Computed values

cubic gallium arsenide (space group F-43m, no. 216), P on Ga's site at the Ga core of the 90° Shockley partial, Burgers vector 1/6⟨112⟩, line along ⟨110⟩, glide plane (111), core structure: glide set, with the double-period reconstruction, one defect per 16.0 Å of line | DFT (r2SCAN) | shortest interatomic distance from P in the bulk crystal (charge state +2) 2.39 Å | Löwdin partial charge of P in the bulk for the +2 charge state 0.32 e